DFT-r2SCAN gives interstitial O near the interface of SiO2 on the polar faces of 4H-SiC (3.9 Å into the amorphous SiO2 from interface 2, the C face, (000-1), of 4H-SiC against SiO2, bonded to 2 Si at charge 0, bonded to 2 Si at charge -2) (remark: one site in one model; includes a wider rearrangement of the stack; its rebonding leaves an atom further out short of a bond; the defect moves or rebonds away from this site; not converged with the cell's size; its depth differs with its charge; the same calculation in HSE06 missed its lab check) a thermodynamic transition level ε(-1/-2) relative to the 4H-SiC valence band maximum of 0.01 eV.